Computed values

| Compound | Case | Method | Remark | Oxygen-17 quadrupolar coupling C_Q [MHz] |
|---|---|---|---|---|
| InGaZnO4 with an amorphous structure | O atom (bonded to 3 In and 1 Ga; 3.65 Å from the defect) at an O vacancy (charge 0; the missing O was bonded to 1 In and 3 Zn; nearest metals In at 1.6 Å, Zn at 1.8 Å, Zn at 2.2 Å, Zn at 2.6 Å and In at 3.2 Å) | LAK on r2SCAN geometries | such values missed their lab check; a learned potential made the glass; the sign means little, as η is near 1 | -1.62 |